{"compound": "Al4Cu2Ir2Ru", "space_group": "No. 5", "system": "substitutional Au impurity at the Ru site (AuRu), 1/4 substitution", "method": "DFT-LDA", "electronic DOS in a window of about ±0.4 eV centered on the Fermi energy [states/eV per atom]": 0.586}
{"compound": "Sc6AsP2Sb2Bi", "space_group": "C2/m", "method": "r2SCAN meta-GGA", "electronic DOS in a window of about ±0.4 eV centered on the Fermi energy [states/eV per atom]": 0.212, "E_mix (ref. Sc6As3Sb2Bi and Sc6P3Sb2Bi, both C2/m) [meV/atom]": 3.274}
{"compound": "ZnNiAs", "space_group": "No. 216", "system": "substitutional Ag impurity at the Ni site (AgNi), 1/8 substitution", "method": "DFT-LDA", "electronic DOS in a window of about ±0.4 eV centered on the Fermi energy [states/eV per atom]": 0.353}
{"compound": "WMoS2Te2", "space_group": "P21/m", "method": "r2SCAN+D3(BJ)", "electronic DOS in a window of about ±0.4 eV centered on the Fermi energy [states/eV per atom]": 0.289}